Calculations on the (1 1 0) Ag1 B1 Hg2 S4 surface in Pmn2$_{1}$ (terminated by Ag over S) with r2SCAN meta-GGA yield a surface formation energy of 0.2 J/m2.
Calculations on the (1 0 0) Li1 O6 Sc1 Si2 surface in C2/c (terminated by a half layer of O over O, Si, a half layer of O and LiSc, from the bulk band edges) with r2SCAN meta-GGA yield an EA of 2.8 eV.
Calculations on a Si-for-P substitution ($\mathrm{Si_{P}}$) in Ba1 P3 Pt2 in P2$_{1}$/c (site 4e at 0.28 0.62 0.58, in the growth that favours it most) with r²SCAN with HSE06 band edges (remark: further charges may be stable) yield a formation energy for E$_{F}$ in the middle of the band gap of 0.65 eV.
Calculations on a neutral O vacancy in Ruddlesden–Popper Sr3Ti2O7 in I4/mmm (site 2b at 0 0 0.5, O-rich) with r2SCAN meta-GGA yield a formation energy E$_{f}$ of 4.5 eV.
With DD-RSH-CAM, we obtain for a Nb-for-W substitution ($\mathrm{Nb_{W}}$) in O12 Sc6 W1 in R-3 (remark: further charges may be stable) a (+/-) CTL above the VBM of 1.66 eV and a (+/-) CTL below the CBM of 4.00 eV.
With HSE06 hybrid DFT, we obtain for the Sc–H complex ($\mathrm{Sc_{Hf}}$–$\mathrm{H_{i}}$) in Hf1 O4 Zr1 in Pc (an ordered alloy) a metastable (0/-) CTL above the VBM of 5.42 eV, a metastable (0/-) CTL below the CBM of 0.16 eV, a metastable (-/2-) CTL above the VBM of 3.01 eV and a metastable (-/2-) CTL below the CBM of 2.57 eV.
With r²SCAN+rVV10 with HSE06 band edges, we obtain for a Se-for-Br substitution ($\mathrm{Se_{Br}}$) in Bi2 Br9 Cs3 in P-3m1 (site 3e at 0.5 0 0) a no. of unpaired e⁻ (charge +1) of 0.00, a no. of unpaired e⁻ (charge 0) of 1 and a no. of unpaired e⁻ (charge -1) of 0.00.
Calculations on an In-for-Cd substitution ($\mathrm{In_{Cd}}$) in As2 Cd1 F13 H1 in P2$_{1}$/c with HSE06 hybrid DFT (remark: further charges may be stable) yield a (+/-) CTL above the VBM of 5.42 eV and a (+/-) CTL below the CBM of 1.56 eV.
With r²SCAN+rVV10, we obtain for a neutral O vacancy in beta-TeO2 in Pbca (site 8c at 0.14 0.17 0.97, O-rich) a formation energy E$_{f}$ of 2.7 eV.
Calculations on the (10-10) Al1 C2 V3 surface in P6$_{3}$/mmc (terminated by 0.5 Al (out of VAl) over V (out of VC), C (out of VC), VAl$_{0.5}$ (out of VAl) and VC) with r2SCAN meta-GGA yield a vacuum work function of 4.3 eV.
Calculations on the (1 1 0) Co4 Cu1 Ga1 S8 surface in F-43m (terminated by a half layer of S over 2 Co, from the bulk band edges) with HSE06 hybrid DFT yield an EA of 4.5 eV.
Calculations on a N-for-O substitution ($\mathrm{N_{O}}$) in m-ZrO$_{2}$ with HSE06 hybrid DFT yield a metastable (+/0) CTL above the VBM of 1.98 eV, a metastable (+/0) CTL below the CBM of 3.22 eV, a metastable (0/-) CTL above the VBM of 1.52 eV and a metastable (0/-) CTL below the CBM of 3.69 eV.
Calculations on the neutral Sr vacancy ($\mathrm{V_{Sr}}$) in Al2 O4 Sr1 in P2$_{1}$ (site 2a at 0.25 0.99 0.49, Sr-rich) with r2SCAN meta-GGA yield an E$_{f}$ (unrelaxed) of 11.55 eV and a total moment difference (final − initial) of 2 μ_B.
With r2SCAN meta-GGA, we obtain for the N–H complex ($\mathrm{N_{O}}$–$\mathrm{H_{i}}$) in α-Al$_{2}$O$_{3}$ in R-3c a metastable (3+/2+) CTL above the VBM of -0.14 eV and a metastable (-/2-) CTL above the VBM of 4.82 eV.
With r²SCAN with HSE06 band edges, we obtain for Ga on S's site in Lu5GaS9 in P-1 (site 2i at 0.35 0.68 0.28) a spectral width of the emission at T = 300 K (e⁻ capture, initial q = +2) of 0.41 eV.
Calculations on the O vacancy ($\mathrm{V_{O}}$) in Al2 Ca2 O9 Sn2 in Pbcn (site 8d at 0.01 0.23 0.93) with DD-RSH-CAM (remark: further charges may be stable) yield a (2+/0) CTL above the VBM of 4.56 eV and a (2+/0) CTL below the CBM of 2.10 eV.